Calculated properties

| crystal | symmetry | case | theory | remark | result |
|---|---|---|---|---|---|
| Rb$_3$K$_2$AgBiSb | R3m, no. 160 | - | DFT (LDA) | - | heat of formation -0.4 eV atom⁻¹ |
| rutile MoO2 | P42/mnm | - | optB88-vdW | - | D(E) averaged from about 0.2 eV below to about 0.2 eV above E$_F$ 0.434 states/eV per atom; spin polarization ratio near the Fermi energy 37.11 %; largest on-site spin moment 1.795 Bohr magnetons |
| Cd3MgSe2Te2 | P3m1 | - | CAM-B3LYP | - | calculated energy gap 3.8 eV |
| HfZrSnSe$_6$ | P312, no. 149 | -1.5% biaxial strain parallel to (0001) | vdW-DF-C09 | without LO-TO splitting | top zone-centre optical mode 241 1/cm |
| Ag2CoSn | P63/mmc | on the lattice of Mg2CoSn | DFT (LDA) | - | net magnetization 0.3 μB/atom |
| LiSr$_2$PO | P4/mmm, no. 123 | - | SG4 | - | C$_{44}$ 42.90 GPa; Poisson's ratio (Voigt–Reuss–Hill average) 0.196; polycrystalline longitudinal sound velocity 5.618 km s⁻¹; transverse acoustic velocity v$_T$ in polycrystalline form 3.455 km s⁻¹; elastic-constant Debye temperature T$_D$ 418.4 K |
| CaPdAu$_4$ | F$\bar{4}$3m, no. 216 | - | HISS | without LO-TO splitting | top zone-centre optical mode 224 1/cm |
| NiGe | P4/nmm, no. 129 | under biaxial strain of -4.5% in the (110) plane, other dimensions fixed | DFT-r2SCAN | - | D(E) averaged from about 0.2 eV below to about 0.2 eV above E$_F$ 0.276 states/eV per atom; ⟨v$_F$⟩ 6.220 10⁵ m/s; E(ε) − E(0) 80.26 meV per atom; average in-plane normal stress (+ tensile, − compressive) -25.23 GPa |